| Formula | Symmetry | Method | Mean formation energy of a set of vacancies [eV] |
|---|---|---|---|
| LaZn3Si | I4mm | r²SCAN | 1.59 |
| Li2ZnGe3 | P3m1 | r²SCAN | 0.31 |
| YRuIn5 | P4/mmm | r²SCAN | 1.17 |
| Ta2MnAl3 | P63/mmc | r2SCAN+rVV10 | 1.97 |
| CaPb7 | Fm-3m | r²SCAN | 0.25 |
| MnSi2 | I4/mmm | r²SCAN | 1.25 |
| MnFe3Al2 | Cmmm | r²SCAN | 1.77 |
| YThZn17 | R3m | r²SCAN | 0.74 |
| MnFeAl2 | Pmmm | r²SCAN | 1.37 |
| SrCu3Si2 | C2/m | r²SCAN | 1.32 |
| HfCu2Al5 | I4/mmm | r²SCAN | -0.03 |
| Pd12Au3Sb | Im-3m | r²SCAN | 1.12 |
| BaIr2Ga2 | Fddd | r²SCAN | 2.22 |
| Sc5MnRh6 | Immm | r²SCAN | 1.86 |
| Sc3Ni6Ge2 | Im-3m | r²SCAN | 1.66 |
| Fe2Co3Si | P-3m1 | r²SCAN | 1.16 |
| CaLa2Sb2 | I4/mmm | r²SCAN | 1.03 |
| K2SnBi | Pbcm | r2SCAN+rVV10 | 0.61 |
| UCo2Si2 | I4/mmm | r²SCAN | 2.61 |
| C15 LuFe2 | - | r²SCAN | 1.80 |
| Tm3Cu4Si4 | Immm | r²SCAN | 1.98 |
| Sc6Ni2Ge | Immm | r²SCAN | 1.10 |
| Ti5Si4 | Pnma | r²SCAN | 2.16 |
| UCoNi | Imma | r²SCAN | 1.47 |
| LaAuSb2 | P4/nmm | r²SCAN | 1.03 |
| NaYSi4 | I-4m2 | r²SCAN | 0.78 |
| Fe2Co5Ni5 | C2/m | r²SCAN | 1.69 |
| SrCo2Al9 | P6/mmm | r²SCAN | 2.01 |
| Fe4CoAl5 | P4/mmm | r²SCAN | 1.78 |
| HoFe3Ge2 | Pnma | r²SCAN | 1.26 |
| V3Mn4Al | Pmmm | r²SCAN | 2.13 |
| Ta2Rh5Ge | P4/mmm | r²SCAN | 1.21 |